Computed values

## Na<sub>2</sub>MoO<sub>4</sub> (sodium molybdate) [Cmcm, #63]
DFT (r2SCAN) results
high-frequency dielectric constant ε<sub>∞</sub> (r2SCAN): 2.66

## CuSe [R-3m]
DFT (r2SCAN) results
ρ<sub>calc</sub>: 5.77 g/cm³
decomposition energy ΔE<sub>d</sub> (compound minus competing phases): 89 meV per atom
atomisation energy per atom: 3.31 eV per atom
Fermi-level density of states: 0.83 per eV per atom
measured: CuSe (P63/mmc): cohesive energy 603 kJ/mol (heats of formation); CuSe (klockmannite, P63/mmc): density 6.122 g/cm³ (298 K, X-ray density)

## CdTe:Li ([Li] = 10^16.75 cm⁻³, growth temperature 1000 °C, anion share 0.2)
VASP (PBEsol with hybrid band edges) results
log₁₀(p/cm⁻³): 16.69
acceptor ionization energy E<sub>A</sub>: 0.0498 eV
log₁₀ solid solubility (cm⁻³): 21.42
solute supersaturation Δμ: -1.06 eV

## CsNiGe [Pnma]
DFT (r2SCAN) results
V/N: 32.0 Å3/atom